Computed values

We ran PBEsol on BiTaSe4 in I4_1/a, #88 (remark: without LO-TO splitting) and found that its highest phonon wavenumber at q = 0 (without LO–TO splitting) is 257 cm-1.
When RbZnP in P6_3/mmc, #194 is calculated with PET-OMat-S (machine-learned potential) (remark: without LO-TO splitting), the highest phonon wavenumber at q = 0 (without LO–TO splitting) is 296 cm-1.
When defect chalcopyrite zinc indium selenide is calculated with r2SCAN (remark: without LO-TO splitting), the highest phonon wavenumber at q = 0 (without LO–TO splitting) is 215 cm-1.
We ran SevenNet-0 (machine-learned potential) on CaH4O2Br2 in C2/m, #12 (remark: without LO-TO splitting) and found that its highest phonon wavenumber at q = 0 (without LO–TO splitting) is 3477 cm-1.
We ran vdW-DF3-opt2 on ZrAl2 (zirconium dialuminide) in P6/mmm, #191 (uniaxial [1-100] strain of -3%) (remark: without LO-TO splitting) and found that its highest phonon wavenumber at q = 0 (without LO–TO splitting) is 435 cm-1.
When ZnPbF6 in R-3, #148 is calculated with r2SCAN (remark: without LO-TO splitting), the highest phonon wavenumber at q = 0 (without LO–TO splitting) is 518 cm-1.
When CoMn7 in Fm-3m (on the lattice of CoNi7) is calculated with PBEsol (remark: without LO-TO splitting), the highest phonon wavenumber at q = 0 (without LO–TO splitting) is 294 cm-1.
We ran HSE06 on NiAuIn4 in P4/mmm, #123 (remark: without LO-TO splitting) and found that its highest phonon wavenumber at q = 0 (without LO–TO splitting) is 182 cm-1.
When CsZnAs in P63/mmc is calculated with vdW-DF-cx (remark: without LO-TO splitting), the highest phonon wavenumber at q = 0 (without LO–TO splitting) is 231 cm-1.
When Ni2Sn in Fd-3m is calculated with PBEsol (remark: without LO-TO splitting), the highest phonon wavenumber at q = 0 (without LO–TO splitting) is 339 cm-1.
When Cs2CaMnBr6 in P-3m1, #164 is calculated with PET-OMat-S (machine-learned potential) (remark: without LO-TO splitting), the highest phonon wavenumber at q = 0 (without LO–TO splitting) is 240 cm-1.
When Cu2In in Fd-3m, #227 is calculated with WC (remark: without LO-TO splitting), the highest phonon wavenumber at q = 0 (without LO–TO splitting) is 319 cm-1.